* Ni5Cu2Sn (#139): PBEsol+SOC DOS within ~0.2 eV of E_F 0.926 states/eV per atom
* PuIr3B2 (#191), +2.4% biaxial (0001) strain at constant perpendicular cell length: LDA DOS within ~0.2 eV of E_F 1.250 states/eV per atom, spin polarization P close to the Fermi level 90.72 %, highest spin magnetic moment among all atomic sites 4.838 μB